Calculated properties

chalcopyrite zinc silicon diphosphide by MS-B86bl -> atomic volume 19.1 Å^3/atom